Calculated properties

Ag3Ga (space group Imm2); r2SCAN; reflectance (450 nm): 78 %; reflectance (550 nm): 75 %; reflectance (633 nm): 76 %; reflectance (650 nm): 76 %
MnPtCuZn (space group F-43m); r2SCAN; wavelength (dip in reflectance): 570 nm; reflectance (dip in reflectance): 57 %
BiPPd3 (space group Imma); HSE06; computed band gap: 0.0 eV
Al2Cr12Se24Zn3 (space group I-4m2); r2SCAN; nearest neighbours (Al–Se): 2.39 Å; nearest neighbours (Zn–Se): 2.45 Å; nearest neighbours (Cr–Se): 2.48 Å
AgBiPd14 (space group P4/mmm); r2SCAN; resistivity times mean free path along worst axis: 12.9 ×10⁻¹⁶ Ω m²
NiO6RhY2 (space group P21/c); r2SCAN+U; field gradient Vzz (Y): -7.25 ×10²¹ V/m²; field gradient's asymmetry (Y): 0.43; field gradient Vzz (Ni): 1.95 ×10²¹ V/m²; field gradient's asymmetry (Ni): 0.38; quadrupole coupling size (Ni): 7.64 MHz; highest NQR line (Ni): 3.91 MHz
CaNiO12P4 (space group C2/c); r2SCAN+U; elastic constant (C11): 93.1 GPa; elastic constant (C12): 32.4 GPa; elastic constant (C13): 29.0 GPa; elastic constant (C22): 130 GPa; elastic constant (C23): 54.7 GPa; elastic constant (C33): 71.9 GPa
α-Cl3Mo; r2SCAN+U+rVV10; Neel temperature: 46 K; mean field temperature: 105 K; Curie Weiss temperature: -103 K
IrO6Sr2Ti (space group C2/m); HSE06; computed band gap: 0.0 eV
CdCl2I2Tl2 (space group I4/mmm); r2SCAN+rVV10 shifted to the HSE06 gap; refractive index at long wavelengths: 2.19; electronic permittivity: 4.79; refractive index at 589 nm: 2.29; birefringence at long wavelengths: 0.065; birefringence at 589 nm: 0.083; Abbe number: 15
AlO6Sr2V (space group Fm-3m); r2SCAN; bulk over shear modulus: 1.53; longitudinal sound speed: 8.20 km/s; transverse sound speed: 4.85 km/s; mean sound speed: 5.37 km/s; Debye temperature: 720 K; minimum lattice thermal conductivity: 2.0 W/(m K)
AlAu4Zn (space group C2/c); r2SCAN; mean Bader charge (Au): -0.66 e; mean Bader charge (Zn): 0.64 e; mean Bader charge (Al): 1.99 e